Calculated properties

We ran the study of adsorption in HSE06 (starting from r2SCAN's structures) on a (023) slab of Pd5Ge (C2/m, #12) (slab: large) and found that its adsorption energy of S by HSE06 is -1.413 eV.